Q: What does ωB97M-V//r2SCAN+rVV10 give for the reaction Hf(NMe2)4 → HfC8H24N4(H)* (in which the surface's O-H bond parts, with what it took from the surface in brackets; Hf(NMe2)4 = tetrakis(dimethylamido)hafnium) on aminated monoclinic HfO2(001), with 3.8 bridging NH2 and 3.8 bridging OH per nm² (1.06 nm² cell) (remark: r2SCAN+rVV10 missed its lab check on barriers; crowded by its periodic images; the slab has a lower form)?
A: The energy barrier with respect to the adsorbed state is 0.42 eV and the TS energy relative to separated reactants is -1.44 eV.

Task: estimate the r2SCAN+rVV10 result for the reaction Ru(tmm)(CO)3 → Ru(tmm)(CO)2* + CO (Ru(tmm)(CO)3 = tricarbonyl(trimethylenemethane)ruthenium) on NH-covered TiN(111) with one group on every site that the next nitrogen layer would occupy (supercell area of 0.93 nm²) (remark: this method missed its lab check on barriers).
Answer: energy barrier with respect to the adsorbed state 1.71 eV and TS energy relative to separated reactants 1.20 eV

Q: What does HSE06-D3(BJ)//r2SCAN+rVV10 give for the reaction N-H* + HfCl4 → N-HfCl3* + HCl on β-Si3N4(0001) (surface coverage per nm²: 6.0 Cl, 6.0 NH) (supercell area of 1.50 nm²) (remark: r2SCAN+rVV10 missed its lab check on barriers; a lower path may exist)?
A: The energy barrier with respect to the adsorbed state is 3.60 eV and the TS energy relative to separated reactants is 3.14 eV.

Q: What does ωB97M-V//r2SCAN+rVV10 give for the reaction O-H* + Ni(dmap)2 → O-Ni(dmap)* + Hdmap (Ni(dmap)2 = bis(1-dimethylamino-2-propoxo)nickel) at a full inhibitor layer of (dimethylamino)trimethylsilane (bound by SiMe3(NMe2) + H* → SiC3H9* + C2H7N; 2.8 per nm²) on amorphous SiO2 with 4.1 OH per nm² (1.45 nm² cell) (remark: not checked against measurements; crowded by its periodic images; from a constrained structure, not a true saddle; its electronic state is in doubt; one patch of a glass that a learned potential made; the slab has a lower form)?
A: The energy barrier with respect to the adsorbed state is 2.55 eV.

Task: estimate the optB88-vdW//r2SCAN+rVV10 result for the reaction Ir(MeCp)(chd) → Ir(chd)* + MeCp* (Ir(MeCp)(chd) = (1,3-cyclohexadiene)(methylcyclopentadienyl)iridium) on bare Ru(0001) slab (supercell area of 1.01 nm²) (remark: r2SCAN+rVV10 missed its lab check on barriers; a higher saddle may lie on the way; crowded by its periodic images; the adsorbed molecule has a nearly broken bond).
Answer: energy barrier with respect to the adsorbed state 0.10 eV

Task: estimate the r2SCAN+rVV10 result for the reaction C4H9S* → C4H9* + S* at a full inhibitor layer of butanethiol (bound by BuSH → C4H9S* + ½ H2; 5.9 per nm²) on bare Cu(100) slab (supercell area of 1.01 nm²) (remark: this method missed its lab check on layers' densities and losses).
Answer: activation barrier 0.79 eV